When Zr<sub>2</sub>Pd<sub>3</sub>Hg in #99 is calculated with DFT (r2SCAN), the net magnetization is 0.00 μB per atom.

We ran DFT (PBEsol) on La<sub>2</sub>Si<sub>2</sub>N<sub>4</sub>S in #4 and found that its net magnetization is 0.00 μB per atom.

We ran DFT (r2SCAN) on Ca<sub>5</sub>Sm<sub>2</sub>Rh in #12 (remark: 4f moments left out) and found that its net magnetization is 0.00 μB per atom.

We ran DFT (r2SCAN) on Cd<sub>2</sub>PI in #33 and found that its net magnetization is 0.00 μB per atom.

When OsGaAl in #43 is calculated with DFT (r2SCAN), the net magnetization is 0.00 μB per atom.

We ran DFT (r2SCAN) on Ba4Zr(PO4)4 in R-3m and found that its net magnetization is 0.00 μB per atom.

When Ca<sub>3</sub>Ga<sub>4</sub>C<sub>6</sub> in #191 is calculated with DFT (r2SCAN), the net magnetization is 0.00 μB per atom.

When Sc2Te3 in Immm is calculated with HSE06+D3, the net magnetization is 0.00 μB per atom.

We ran r2SCAN+rVV10 on MgZr<sub>2</sub>SnSe<sub>6</sub> in #146 and found that its net magnetization is 0.00 μB per atom.

When antifluorite K2O in Fm-3m is calculated with DFT (r2SCAN), the net magnetization is 0.00 μB per atom.

When YMnFe4 in F-43m is calculated with DFT (r2SCAN), the net magnetization is 2.23 μB per atom.

When PbTi2O6 in C2/m is calculated with r2SCAN+rVV10, the net magnetization is 0.00 μB per atom.